First-principles data

compound, system, functional, remark, result
"amorphous mixed oxide of indium, gallium and zinc in the atomic proportions 1:4:1", "Ga atom (with a share of the trapped electrons; neighbours O at 1.83, 1.98 and 2.03 Å; nearest metal In at 2.71 Å; 1.55 Å from the defect) at an O vacancy (charge 0; the missing O was bonded to 1 In and 2 Ga; nearest metals In at 1.2 Å, Ga at 1.6 Å, Ga at 3.2 Å, Ga at 3.3 Å and Ga at 3.4 Å)", LAK ΔSCF on r²SCAN geometries, not checked against measurements; a learned potential made the glass; includes a lasting rearrangement of the glass, Ga 2p XPS binding energy shift vs. the mean over Ga atoms in the defect-free film -0.51 eV
non-polar orthorhombic (Pbcn) HfO2 with Mg on 6.25% of the cation sites and W on 6.25% of the cation sites, "stress-free, one quasi-random Hf28Mg2W2O64 cell", r²SCAN+rVV10, -, O effective coordination number 2.8; mean bond distance of O to its bonded neighbours 2.058 Å